Cu3Sr in R-3m, #166 by DFT (r2SCAN) -> resistivity from phonons at 300 K (in the basal plane) 6.246 μΩ cm, resistivity from phonons at 300 K (along c) 41.15 μΩ cm, electron-phonon coupling constant λ 0.216, electrons' mean free path at 300 K 17.48 nm